Calculated properties

DD-r2SCANH with spin-orbit coupling predicts that AgSr2O2At (#166) has a computed band gap of 2.58 eV. r2SCAN+rVV10 gives Bi2Pb2Ca3O12 (#1) an energy of formation of -1.76 eV/atom. VASP (PBE) predicts that a homoepitaxial Cu(100) film grown at 400 K and 2 ML/s has a terrace barrier of 0.547 eV, a log10 of the islands per cm² of 12.61, a seed left bare at 1 ML of 27.0 % and an atoms swapped into the seed of 0.0 %. Our DFT code (PBEsol) predicts that Si: silicon with 2 B, 1 F and 1 H added, and 1 Si removed, in charge state −1, structure 87a6b8 has an energy from the start of -1.37 eV. DFT (r2SCAN) predicts that ZnLiRbO2 (#119) has an energy of formation of -1.68 eV/atom. r2SCAN+rVV10, against HSE06's band edges predicts that Te on I's site in γ-CuI (F-43m) has a dopant acceptor level above the valence-band top of 0.36 eV and a defect's deepest level, from the nearer band edge of 0.36 eV. DFT (r2SCAN) gives PtNbGe (#62) a density of 12.45 g/cm³, an energy above competing phases of -14 meV/atom, a cohesive energy of 5.91 eV/atom and a states at Fermi level of 0.53 per eV per atom. DFT (r2SCAN) predicts that CaZnP2O7 (C2) has a net moment of 0.00 μB/atom. r2SCAN+rVV10 predicts that Ba2TeI3 (P-1) has a density of 5.09 g/cm³, an energy above competing phases of 22 meV/atom and a cohesive energy of 3.79 eV/atom. DFT (r2SCAN) gives ScCuSe2 (#12) a computed band gap of 0.90 eV. DFT (r2SCAN) predicts that the (100) rock salt YS surface (#225) has a surface energy of 0.65 J/m2. HSE06 with charged-cell correction gives a 4H-SiC crystal grown in hydrogen (10^−1 bar, 2200 °C, anion share 0.9) with Al incorporated at 10^20.4 cm⁻³ (remark: hydrogen from H2 or its compound with the anion, whichever gives it the lower chemical potential) an acceptor level of 0.213 eV.